Simulation summary

compound, space group, system, theory, remark, result
MgS4SiZn, Imma, -, DFT-r2SCAN, doubtful, mean electronic relative permittivity 6.289; long-wavelength refractive index (mean over directions) 2.508
CoMo, Pmma, -, DFT-r2SCAN, -, volume 12.6 Å³/atom
RhSc3Si2Y3, P-62m, -, DFT-HSE06, doubtful: it includes the strain energy of another functional's geometry, formation energy -0.76 eV/atom
Cl2InK, R-3m, -, PBEsol+D3(BJ), doubtful: it relaxed to a cell whose proportions differ from the given one's by over 8%, elastic constant C44 -8.77 GPa
HfN4NbTi2, I4/mmm, -, DFT-PBEsol, -, formation energy -1.71 eV/atom
CaNiO6Ru, P312, -, PBEsol+DMFT, -, largest lasting moment of a d shell in the paramagnet 1.384 μB; largest instantaneous moment of a d shell 2.076 μB
BaGeTeO6, P-6c2, -, DFT-r2SCAN, -, mean electron effective mass 0.50 m_e
Ba2O6PbZr, Fm-3m, -, DFT-PBEsol, -, bulk modulus 142 GPa
Al3Cu2La, P6/mmm, -, DFT-r2SCAN, -, lowest optical phonon at the zone centre (negative if imaginary) 101.3 cm⁻¹
AlAsGaP, R3m, "uniaxial [0001] strain of -3%, laterally clamped", DFT-HSE06, -, "calculated smallest direct gap 1.933 eV; energy relative to the unstrained cell 10.74 meV/atom; uniaxial stress, positive in tension -5.075 GPa"
Au2LuRh, P4/mmm, -, BEEF-vdW, -, formation energy -0.67 eV/atom
Ga2TaV, Amm2, -, DFT-HSE06, -, volume 15.3 Å³/atom
FeMn2Mo3Nb3W3, Imm2, -, TM, doubtful: it includes the strain energy of another functional's geometry, formation energy -0.01 eV/atom
PdTa, P4/mmm, -, DFT (LDA), -, lowest optical phonon at the zone centre (negative if imaginary) 133.2 cm⁻¹
Pt6SnSb, Fm-3m, -, DFT-r2SCAN, -, density 17.78 g/cm³; mean distance to the nearest neighbour 2.856 Å; lattice constant a 8.078 Å; mean distance from the Pt site to its 12 nearest neighbours 2.856 Å
In2Ga4AsP3Bi2, C2, -, DFT-HSE06, -, calculated band gap 0.00 eV